DFT results

compound  space group  functional  lowest ω_opt(Γ) (< 0 if imaginary) [cm-1]
hcp Nb  P63/mmc  LDA  -72.24